{"compound": "zinc(II) selenide (ZnSe)", "system": "hydrogen in an interstitial position neighboring substitutional nitrogen on the selenium site, charge 0, atom: N with 1 H at 1.03 Å and 3 Zn at 1.98 to 1.99 Å, part of the defect", "method": "r²SCAN ΔSCF", "remark": "such values missed their lab check", "N 1s XPS chemical shift vs. N on the Se site (q = -1) [eV]": 1.12, "N 1s BE shift due to initial-state effects, relative to the N-on-Se defect at q = -1 [eV]": 0.53, "final-state screening term in ΔE_B(N 1s) relative to N_Se(q = -1) [eV]": 0.59}